At the PBEsol at r²SCAN's lattice level, B on Mg's site next to B on Mg's site in MgO in Fm-3m (charge -1, C2v symmetry) shows a 2nd shortest d(B–O) at the defect of 1.449 Å and a d_min(B–O) at the defect of 1.448 Å.